DFT results

When CuPt-ordered GaAlAs2 [R3m] (temperature: 300) is calculated with r²SCAN, the r2SCAN BTE lattice thermal conductivity along c at 300 K is 38.16 W m-1 K-1. Measurements on Al0.5Ga0.5As (alloy, F-43m) find a thermal conductivity of 11 W/(m K) (alloy).
We ran r²SCAN on the (11-20) Ga5PtCo3 surface [R3m] and found that its E_vac − E_F is 4.7 eV.
When Cu3NiPd2O6 [Pmna] (temperature: 300) is calculated with Boltzmann equation in r²SCAN (remark: without scattering by spins), the r2SCAN direction-averaged lattice thermal conductivity κ_L at 300 K is 45.3 W m-1 K-1, the minimum over directions of the lattice thermal conductivity κ_l at 300 K from r2SCAN Boltzmann transport is 36.37 W m-1 K-1 and the ratio of κ_L in the most conductive direction to that in the least conductive at 300 K (Boltzmann transport, r²SCAN) is 1.37.
When PdFeAs [P21/m] is calculated with r²SCAN, the K_0 is 128 GPa.
We ran HSE on mercury(II) sulfate [Cmcm] and found that its E_f is -1.1 eV atom⁻¹. Measurements on HgSO4 (Pmn21) find a formation enthalpy of -704.17 kJ/mol (298 K).
We ran Boltzmann equation in PET-MAD, on a structure that the potential relaxed and DFT didn't on Mg2ScNbO6 [R3] (temperature: 300) and found that its mean phonon thermal conductivity κ_ph at 300 K from the Peierls-Boltzmann equation with a learned interatomic potential is 9.01 W m-1 K-1, its largest eigenvalue of the κ_l tensor at 300 K (MLIP + BTE) is 9.18 W m-1 K-1, its smallest eigenvalue of κ_lat (ML potential, phonon BTE, T = 300 K) is 8.93 W m-1 K-1, its highest-to-lowest directional ratio of lattice thermal conductivity κ_l at 300 K obtained by solving the BTE with a machine learning potential (MLP) is 1.03, its average isotopically pure lattice thermal conductivity at 300 K (BTE, machine-learning potential) is 9.05 W m-1 K-1 and its average phonon linewidth-to-frequency ratio at 300 K from the Boltzmann transport equation with a machine-learned interatomic potential is 1.60 %.
We ran HSE on MoO2Cl2 [Cmc21] and found that its calculated minimum direct band gap is 3.47 eV and its calculated band gap including spin-orbit coupling is 3.46 eV.
When BeO [F-43m] (temperature: 300, grain: 2) is calculated with r²SCAN, the r2SCAN BTE lattice thermal conductivity along c at 300 K is 459.05 W m-1 K-1. Experiment gives BeO (P63mc) a thermal conductivity of 250 W/(m K) (substrate).
When LiCa2AlC2 [Ibam] is calculated with r²SCAN, the mass per unit volume is 2.78 g/cc, the energy relative to the most stable decomposition products is 242 meV per atom and the cohesive energy E_c is 4.11 eV atom⁻¹.
When CuLa2SbSe4S [Pnma] is calculated with r²SCAN+rVV10, the volume per atom is 24 Å³ per atom.
We ran r²SCAN on FeMn2N3 [I4/mmm] and found that its K_0 is 204 GPa.
We ran full matrix elements in PBEsol, on HSE06's bands on Mg2BaSb2 [P-3m1] (carriers: electrons) and found that its electron mobility calculated with full electron–phonon matrix elements is 93 cm² V⁻¹ s⁻¹.
When BeSi2CN2 [I-4m2] is calculated with r²SCAN+rVV10, the magnetic moment is 0.0 μ_B/atom.
When As3Cl7 [P-1] is calculated with HSE, the calculated bandgap energy is 2.6 eV.
When Lu4B6O15 [R3] is calculated with r²SCAN, the static k value is 7.
We ran Slack's formula on r²SCAN's elastic constants on Mo2O11P2 [Fmm2] and found that its κ_lat at 300 K from Slack's equation is 1.1 W m-1 K-1.
When Sc7Ni2Ga [P42/nmc] (wavelength: 633, thickness: 10) is calculated with r²SCAN, from the optical spectrum, the intraband plasma energy ħω_p is 0.85 eV.
When TiBiSbO6 [P312] is calculated with r²SCAN+rVV10, the calculated bandgap energy is 2.2 eV.
When MgTiSb2F12 [P3] is calculated with r²SCAN, the ion-clamped dielectric constant (r²SCAN) is 2.56.
When AlBa2 [C2/m] is calculated with vdW-DF3-opt2, the magnetic moment is 0.0 μ_B/atom.
When V2Mo2O11 [R-3m] is calculated with r²SCAN+U, of the electrons alone, at long wavelengths, the birefringence magnitude is 0.302 and the index of refraction (n) is 2.559.
We ran r²SCAN on PtPd3Tl2Se6 [R-3m] and found that its volume per atom is 24 Å³ per atom.
When ordered Sn0.125Ge0.375Si0.5 [I-42m] is calculated with r²SCAN, the volume per atom is 23 Å³ per atom.
We ran r²SCAN on GaScO3 [P63cm] and found that its modulus of elasticity in shear is 92 GPa and its Young's modulus is 239 GPa.